* LaAu10Ag2 (space group P-1), Cd substituting for Au (site 5 of 6), 1 in 20: PBEsol density of states N(E) averaged over approximately E<sub>F</sub> ± 0.4 eV 0.324 states/eV per atom
* Ca<sub>3</sub>Zn<sub>8</sub>In<sub>3</sub> (space group C2/m), neutral In vacancy (VIn) (8-fold site), 28-site supercell: r²SCAN+SOC density of states N(E) averaged over approximately E<sub>F</sub> ± 0.4 eV 0.418 states/eV per atom
* Nb<sub>3</sub>V<sub>2</sub>C<sub>2</sub>N<sub>3</sub> (space group P3m1), substitutional Mo on the Nb site (Mo<sub>Nb</sub>) (site 1 of 3), substitution level 1/12: BEEF-vdW density of states N(E) averaged over approximately E<sub>F</sub> ± 0.4 eV 0.509 states/eV per atom
* Hf<sub>4</sub>GeSi (space group I422), neutral Ge antisite on the Si site (GeSi), 24-site supercell: SCAN+rVV10 density of states N(E) averaged over approximately E<sub>F</sub> ± 0.4 eV 0.413 states/eV per atom